PBEsol on HSE06 geometries predicts that interstitial H (charge +1; 2.9 Å into the 4H-SiC from the interface; nearest its centre are H at 0.0 Å, C at 1.1 Å and Si at 1.7 Å) in a stack of SiO2/4H-SiC(1-100) (remark: atoms' shifts narrowly missed their lab check; one small model of the interface) has an initial-state C 1s binding energy shift due to the defect, for a single atom 3.1 Å from the defect centre of 0.50 eV, an initial-state Si 2p binding energy shift due to the defect, for a single atom 3.2 Å from the defect centre of 0.58 eV and an initial-state C 1s binding energy shift due to the defect, for a single atom 3.2 Å from the defect centre of 0.43 eV.